DFT results

Compound, Space group, Theory, Remark, Mixing energy relative to HfPt2Ni and ZrPt2Ni in the P4/mmm structure [meV/atom]
tetragonal ordered Hf0.5Zr0.5Pt2Ni, I4/mmm, LAK, doubtful: it includes the strain energy of another functional's geometry, 1.394